First-principles data

- CaSO$_{4}$·2H$_{2}$O in C2/c: GW (G0W0@r2SCAN) calculated E$_{g}$ (direct) 9.66 eV, quasiparticle renormalization factor Z at the VBM 0.81, CBM quasiparticle weight Z 0.88
- V4Rh2Pt3 in C2/m: DFT-r2SCAN ΔE$_{f}$ -0.48 eV atom⁻¹
- CsPb(CO$_{3}$)$_{2}$ in C2/c: DFT-r2SCAN reflectivity at 450 nm 9 %, reflectivity at 550 nm 12 %, reflectivity at 633 nm 8 %, reflectivity at 650 nm 7 %
- Sc$_{12}$PdIn$_{3}$ in P4/mmm: DFT-r2SCAN (remark: metallic, and in good metals electrons carry most of the heat) bulk/shear modulus ratio 2.04, longitudinal acoustic velocity 4.96 km s⁻¹, shear-wave speed c$_{s}$ 2.70 km s⁻¹, Debye-averaged speed of sound 3.01 km s⁻¹, Debye temperature θ$_{D}$ 318 K, minimum phonon thermal conductivity 0.72 W/m-K